[ωB97X-D3(BJ)] gas-phase reaction between Pt(CH3)2(CO)2 and SiF2 yielding the insertion product Pt(SiF2CH3)(CH3)(CO)2: change in entropy from reactants to products at 298 K and 1 bar = -170.7 J/(mol K), ZPE contribution to the enthalpy of reaction = 6.5 kJ mol⁻¹